| compound | symmetry | case | functional | remark | overall reaction energy per atom removed [eV] |
|---|---|---|---|---|---|
| YF3(010) facet | - | reaction Y* + 3 F* + 2 CH3OH(g) → Y vacancy + YF(OCH3)2(g) + 2 HF(g) at a top Y atom (originally bonded to 8 F), in-plane supercell area: 1.66 nm2 | RPBE//r²SCAN+rVV10 | r2SCAN+rVV10 missed its lab check on which materials etch | 4.72 |
| GaF3(01-12) surface at a six-coordinate site | - | reaction Ga* + 3 F* + 2 CH3OH(g) → Ga vacancy + GaF(OCH3)2(g) + 2 HF(g) at a top Ga atom (originally bonded to 6 F), in-plane supercell area: 2.01 nm2 | RPBE//r²SCAN+rVV10 | r2SCAN+rVV10 missed its lab check on which materials etch | 2.63 |
| fluorinated rutile SnO2(110), with 9.3 F per nm² | - | reaction Sn* + 4 F* + Ga(NMe2)3(g) → Sn vacancy + SnF3(NMe2)(g) + GaF(NMe2)2(g) at a top Sn atom (originally bonded to 5 O and 1 F), 1.29 nm² cell | r²SCAN+rVV10 | this method missed its lab check on which materials etch; sensitive to the slab's thickness | 5.55 |
| ScF3(100) surface at a six-coordinate site | - | reaction Sc* + 3 F* + SiI4(g) → Sc vacancy + ScF2I(g) + SiFI3(g) at a top Sc atom (originally bonded to 6 F), in-plane supercell area: 1.62 nm2 | RPBE//r²SCAN+rVV10 | r2SCAN+rVV10 missed its lab check on which materials etch; includes a rearrangement of the surface; the vacancy's form may be peculiar to r2SCAN+rVV10 | 3.92 |
| bulk crystalline Y2O3 | Ia-3 | etch reaction 1/2 Y2O3(s) + 3 Hacnac(g) → Y(acnac)3(g) + 1.5 H2O(g) (acnac = 4-iminopent-2-en-2-olate) | HSE06-D3(BJ)//r²SCAN+rVV10 | only r2SCAN+rVV10 has a lab check's verdict | 0.89 |
| SnF4(001) | - | reaction Sn* + 4 F* + 2 CH3CN(g) → Sn vacancy + SnF4(CH3CN)2(g) at a top Sn atom (originally bonded to 6 F), 1.65 nm² cell | RPBE//r²SCAN+rVV10 | not checked against measurements | 0.82 |
| bulk CaF2 | Fm-3m | etch reaction CaF2(s) + 2 CO(g) → CaF2(CO)2(g) | RPBE//r²SCAN+rVV10 | only r2SCAN+rVV10 has a lab check's verdict | 2.71 |
| bulk crystalline CoO | Fm-3m | etch reaction CoO(s) + 2 HCl(g) + PMe3(g) → CoCl2(PMe3)(g) + H2O(g) | rev-vdW-DF2//r²SCAN+rVV10 | only r2SCAN+rVV10 has a lab check's verdict; another spin state is close in energy | -1.01 |